According to r²SCAN, a Si dopant on an As site (site 2 of 2) in Nb₄AsP₃ (#8) (1 in 4) has a lattice constant a of 15.29 Å, a lattice constant b of 3.381 Å, a lattice constant c of 11.98 Å, a mean distance from the doped site to its 6 nearest neighbours of 2.586 Å and a change in volume per atom of -0.246 %. According to SCAN, a Nb dopant on a Ta site (site 1 of 3) in TaMoC₂ (#143) (1 in 9) (remark: doubtful: it includes the strain energy of another functional's geometry) has a substitution energy of 0.02 eV.